Calculations on ZnO in the flat-layer P6_3/mmc-type hexagonal structure (planarity imposed), with Na on 8.33% and In on 8.33% of cation sites (fully relaxed Zn40Na4In4O48 supercell, one special quasi-random structure) with r²SCAN+rVV10 (remark: not checked against measurements) yield an a lattice parameter of 3.471 Å and a lattice constant c of 4.466 Å. Calculations on [Au(C3H3O4)(H2O)3]²⁺(aq) ⇌ [Au(C3H3O4)(OH)(H2O)2]⁺(aq) + H⁺(aq) (ligand, in any protonation state: malonate) with ωB97M-V/SMD//B3LYP-D4 with 12 explicit outer waters plus a DLPNO-CCSD(T) correction found without them (remark: the same calculation in ωB97M-V/SMD missed its lab check; the method's mean absolute error on like measurements is 1.9 log units; a species may have a lower form) yield a pKa (25 °C) of -4.8. With r²SCAN+rVV10, we obtain for 2D Sn2STe (SnS prototype), top Sn+S, bottom Sn+Te (in a form that is relaxed from a start with the two planes slid opposite ways, and the metals close together between the chalcogens, on the polar form's lattice) (remark: not checked against measurements; the gap closes away from the polar form, so it's sensitive to the k-mesh) a total energy minus that of the polar form of 40.48 meV per 4-atom cell. Calculations on the ligand transfer O* + PCl3 → O-PCl2* + Cl*, which hands Cl to a top Zr atom (originally bonded to 6 O) on uncovered monoclinic ZrO2 (-111) (1.33 nm² surface cell) with RPBE//r²SCAN+rVV10 (remark: not checked against measurements; a higher saddle may lie on the way; a lower path may exist; other bonds change too; the saddle may be that of another motion) yield a forward activation barrier from an intermediate state of 1.25 eV, a saddle-point energy relative to the separated reactants of 1.32 eV, an Ea,reverse relative to an intermediate of 2.42 eV and a maximum energy climb along the reaction path, from any state to a later one of 1.32 eV. With PBEsol, we obtain for the band of the C-H stretch of CH3 bonded to Mo and Si (the higher in wavenumber of 2 such; 2 modes per cell) at the reacting site after the step SiMe3(NMe2) → SiMe3* + NMe2* on clean Mo(110) (cell area 1.1 nm²) (remark: not checked against measurements; the product may have lower forms) an out-of-plane IR intensity per cell of 5.0 km/mol. With DD-r²SCAN + one-dimensional multiphonon theory with HSE06 coupling, we obtain for Al on Ti's site in tetragonal SrTiO3 in I4/mcm (net spin 1 μB at charge 0 and 0 μB at charge -1) (remark: one charge is never the lowest (negative U); depends on the cell's size; may include a distortion of the host itself; from an extrapolated curve; other routes probably dominate; such values missed their lab check badly, and real capture can be far faster) a direct NMP hole capture cross section, 300 K, charge state -1 of 1.2e-14 cm². Calculations on an O atom (bonded to 3 Ga; 2.38 Å from the defect) at an O vacancy with one H 4.1 Å away (charge +1; as H on metal; the missing O was bonded to 3 Ga; the metals nearest to the vacant site are Ga at 2.2 Å, Ga at 2.6 Å, Ga at 2.9 Å, Ga at 3.1 Å and Ga at 3.1 Å) in a-InGaO (In:Ga = 1:5) with r²SCAN (remark: not checked against measurements; a learned potential made the glass; without the cell's charged background, about 0.2 eV higher per unit of positive charge; with the core hole its sign may differ) yield an initial-state oxygen 1s core-electron binding energy minus its mean value in the film without defects of 0.14 eV and an O 1s BE shift (initial state only, same atom, defective minus pristine) of -0.19 eV. With HSE06, we obtain for P at the Si position complexed with Al at the Si position (PSi–AlSi) in hafnon (HfSiO4) (charge -1, spin 1/2, about C1 symmetry, nucleus: O with 1 P at 1.69 Å and 2 Hf at 2.11 to 2.17 Å, 1.69 Å from the atom with the most spin) (remark: this charge is never the stable one) a smallest-magnitude principal value of the ¹⁷O hyperfine tensor of -123 MHz, a principal component of A(¹⁷O) with the second-largest magnitude of -125 MHz, a ¹⁷O HFC principal value Aii (greatest in magnitude) of -206 MHz and a core spin-polarisation contribution to A_iso(¹⁷O) of 20.4 MHz.